DFT results

Calculations on the gas-phase proton-transfer reaction WH2Br3 + H2 → WH3Br2 + HBr with ωB97M-V//ωB97X-D3(BJ) (remark: this method missed its lab check on activation energies; strong spin-orbit coupling is left out) yield an activation enthalpy ΔH‡ at 298 K for the doublet pathway from isolated reactants of 100.7 kJ mol⁻¹. With PW6B95-D3(BJ)//ωB97X-D3(BJ), we obtain for the addition Mo((CH3)3CN)2(N(CH3)2)2(g) + N2H4(g) → Mo((CH3)3CNH)((CH3)3CN)(N(CH3)2)2(NH2NH)(g) (remark: not checked against measurements) a ΔH‡ (298 K, singlet path, vs. separated reactants) of 98.5 kJ mol⁻¹.